First-principles data

Crystal & Symmetry & Method & Mean altermagnetic splitting in HSE06 [eV] \\
\hline
Ni2TiO4 & Cmmm & HSE06 & 0.073 \\